First-principles data

1. Rh3RuCs2Sb4 (space group Cm, #8): r2SCAN+rVV10 volumetric mass density 6.99 g/cm3, ΔE vs. competing phases 3 meV/atom, cohesion energy 4.17 eV atom⁻¹, D(EF) 0.23 per eV per atom
2. MgScHfN3 (space group C2/m), (10-1) surface: r2SCAN meta-GGA surface energy γ 1.4 J/m²
3. AuYGe (space group P63mc, #186), (10-12) slab, same facet, different termination: r2SCAN meta-GGA surface energy γ 1.2 J/m²
4. HfYGe (space group P4/nmm, #129): r2SCAN meta-GGA mean formation energy of a set of vacancies 2.31 eV
5. ReHfCsN4 (space group P-3, #147): r2SCAN+rVV10 enthalpy of formation -0.8 eV atom⁻¹
6. BiIn3B4O12 (space group R-3c, #167), (01-15) slab: r2SCAN meta-GGA surface energy γ 1.1 J/m²
7. antiperovskite SnSr3O, (110) slab: r2SCAN+rVV10 electron work function 1.8 eV
8. Co6WGe (space group Fm-3m, #225): r2SCAN meta-GGA volumetric mass density 11.14 g/cm3, ΔE vs. competing phases 206 meV/atom, cohesion energy 4.85 eV atom⁻¹, D(EF) 0.95 per eV per atom
9. OsNbTi4 (space group C2/m, #12), (10-1) slab: r2SCAN meta-GGA electron work function 3.5 eV
10. NbHf4C4N (space group C2/m, #12): r2SCAN meta-GGA shear modulus of elasticity 206 GPa, modulus of elasticity 490 GPa
11. ordered ZnIn0.875Al0.125S2Cl (space group P2, #3): HSE06 hybrid DFT magnetic moment 0.0 μB/atom
12. Hg3Y4F18 (space group I-43m, #217): HSE06 hybrid DFT calculated bandgap 5.0 eV